BaCa2S3 (space group P-3m1), on the lattice of BaSr2S3 by HSE06+BSE => refractive index at 589 nm including excitonic effects 2.401
cubic calcium metagermanate perovskite (space group Pm3̄m) by HSE06+BSE => refractive index at 589 nm including excitonic effects 2.006
chalcopyrite beryllium silicon nitride, +0.75% biaxial strain in the (100) plane by HSE06+BSE => refractive index at 589 nm including excitonic effects 2.180
AlSiCN (space group P3m1), +2.4% biaxial strain in the (0001) plane, other dimensions held by HSE06+BSE => refractive index at 589 nm including excitonic effects 2.538